Simulation summary

Formula & Symmetry & Method & Result \\
\hline
Ca1 F8 Li2 U1 & I-4 & r2SCAN+U & VB1–VB2 splitting in the spin channel of the VBM 0.14 eV \\
Cu2 Ni1 P1 S4 & I-4 & r2SCAN & VB1–VB2 splitting in the spin channel of the VBM 0.15 eV \\
K2 Mn3 S4 & P2/c & r2SCAN & VB1–VB2 splitting in the spin channel of the VBM 0.20 eV \\
F7 O5 V4 & P1 & r2SCAN+U & VB1–VB2 splitting in the spin channel of the VBM 0.12 eV \\
Eu1 Pb1 Te2 & P4/mmm & r2SCAN+rVV10 & VB1–VB2 splitting in the spin channel of the VBM 0.00 eV \\
Fe2(C2O4)(HPO4)2·4H2O & P21/c & r2SCAN+U+rVV10 & VB1–VB2 splitting in the spin channel of the VBM 0.00 eV \\
Br8 Cs1 Pu1 Sn2 & P-1 & r2SCAN+rVV10 & VB1–VB2 splitting in the spin channel of the VBM 0.11 eV; separation of the valence-band edges of the two spin channels 0.82 eV \\
Cl6 Hg1 Mo1 & P-1 & r2SCAN+U+rVV10 & VB1–VB2 splitting in the spin channel of the VBM 0.21 eV \\
Cu2 Na2 O6 Te1 & C2/m & r2SCAN & VB1–VB2 splitting in the spin channel of the VBM 0.00 eV \\
B1 Gd1 O4 Sr1 & Pnma & r2SCAN & VB1–VB2 splitting in the spin channel of the VBM 0.00 eV \\
Ag2 Ni1 Se6 Ti2 & P-31m & r2SCAN & VB1–VB2 splitting in the spin channel of the VBM 0.00 eV \\
Ni(NH3)2C2O4 & C2/c & r2SCAN+U+rVV10 & VB1–VB2 splitting in the spin channel of the VBM 0.33 eV \\
Co1 Ge2 Mg1 O6 & P-1 & r2SCAN+U & VB1–VB2 splitting in the spin channel of the VBM 0.00 eV \\
Fe1 Ga2 S1 Se3 & P1 & r2SCAN & VB1–VB2 splitting in the spin channel of the VBM 0.76 eV \\
NaCr3O8 & C2/m & r2SCAN+U & VB1–VB2 splitting in the spin channel of the VBM 0.06 eV \\
Cs2 O2 Pd1 Rb1 & Pnnm & r2SCAN+rVV10 & VB1–VB2 splitting in the spin channel of the VBM 0.00 eV \\